Calculated properties

LC-ωPBE-D3(BJ)/SMD//B3LYP-D4 predicts that aqueous Si-O scission with the HF/H3O⁺ pair as the etchant (Si(OH)3-OSiH3 cluster for SiO2) (extra explicit H2O: 3, etchant: 1 mol/L, preassociated, mechanism: associative) (remark: this method missed its lab check) has an overall free-energy barrier ΔG‡ (25 °C, largest climb from the reactants or any earlier minimum) of 67.4 kJ/mol and a log10 of the pseudo-first-order Eyring rate constant per bond in s⁻¹ at 25 °C and 1 mol/L preassociated etchant of 1.0. rev-vdW-DF2 gives SiH3(ads) on PtSi(011) (b < a < c setting) with outermost Si layer a nearest-neighbor distance from adsorbate Si to surface Si of 2.35 Å and a Si-H bond length of the adsorbed species of 1.49 Å. r²SCAN on r²SCAN+rVV10 geometries predicts that a t-HfO2 (101) slab in vacuum (P42/nmc, 5 cation layers) (indexing cell 3.6 Å × 3.6 Å × 5.2 Å, H2O uptake of 4 per 45 Å² per side) (remark: the same calculation in r2SCAN+rVV10 missed its lab check; it may have no barrier to the lower form; only metastable) has a γ_surf (mean of both faces, relative to the crystal and free H2O at 0 K) of -0.4 J/m2 and a binding energy per adsorbed H2O relative to the pristine film (negative for favorable binding) of -1.179 eV. PBEsol predicts that Hf0.5Zr0.5O2, tetragonal, S.G. P42/nmc, 6.25% of cation sites occupied by Ti (in-plane cell vectors of the polar phase's (001) plane scaled by -1% biaxial strain, own orientation of lowest energy, one special quasi-random Hf15Zr15Ti2O64 cell) (remark: the same calculation in r2SCAN+rVV10 missed its lab check; the tetragonal cell has distorted in this method) has a ΔE relative to the polar Pca2_1 film of 39.3 meV per formula unit. ωB97M-V//ωB97X-D3(BJ) gives the gas-phase dissociative electron attachment e⁻ + n-C4F9 → C2F5⁻ + C2F4 (parent molecule: nonafluorobutyl radical) (remark: not checked against measurements) a thermochemical threshold at 0 K of -0.37 eV. PBEsol on rescaled r²SCAN geometries (VASP) predicts that Si on P's site at the intrinsic stacking fault on (111) in GaP (No. 216) (-1 charge state, referenced to the corresponding bulk site on the energetically favored side of the polar fault) (remark: not checked against measurements; uncertain by about 0.005 eV from the potential step across the fault) has a segregation energy E_seg (negative if favourable) in locally hexagonal stacking, 0.4 Å from the fault centre on the anion-face side of 0.006 eV, a site energy ΔE in a hexagonal (h) stacking environment, 2.8 Å from the centre of the planar defect towards the cation-terminated face of 0.001 eV and a site energy at 5.9 Å from the fault center toward the cation face (cubic stacking) of -0.002 eV. r²SCAN on r²SCAN+rVV10 geometries gives an F atom (bonded to Si of the surface) of reacted WF6 (split into F5W (on O) and F (on Si)) on amorphous SiO2 with 4.1 OH groups/nm² (at a coverage of 0.69/nm²) (remark: one small patch, and a learned potential made the glass; the surface is metastable, as it has a lower form; other products may be lower) a ground-state q_Bader(F) of -0.85 e, a q_Bader(F) with the core hole (hole charge included) of -0.02 e and a Bader electron gain ΔN of the adsorbate in response to core ionization (overestimates the transferred charge) of 0.12. r2SCAN predicts that an O atom (bonded to 3 In; to 3 In and 1 Zn without the defect; 2.93 Å from the defect) at interstitial H (charge +1; as a hydroxyl; nearest metals Zn at 2.4 Å, In at 2.5 Å, Zn at 2.6 Å, In at 2.6 Å and In at 2.7 Å) in a-In-Zn-O (cation ratio In:Zn = 1:1) (remark: such values missed their lab check; a learned potential made the glass) has a C_Q (e²qQ/h) of ¹⁷O of 4.12 MHz and a quadrupolar asymmetry of 0.57.